DFT results

Calculations on Sc2AlN3 [Immm] (at 10 GPa) with r2SCAN yield a theoretical bandgap of 0.80 eV.